crystal  symmetry  functional  cell volume per atom [Å³/atom]
TaFeBi  F-43m, #216  DFT (PBEsol)  18.1